Simulation summary

r²SCAN+rVV10 run on InGaSe3S2 in Cc finished: mass density = 4.59 g/cc, energy above the lowest-energy combination of other phases = 63 meV/atom, energy of cohesion = 3.32 eV/atom